Computed values

Task: estimate the DFT-r2SCAN result for Mg3ZnSTe3 in R3m (remark: without LO-TO splitting).
Answer: highest zone-center phonon 299 cm⁻¹

Task: estimate the HISS result for L10 MnNi (remark: without LO-TO splitting).
Answer: highest zone-center phonon 261 cm⁻¹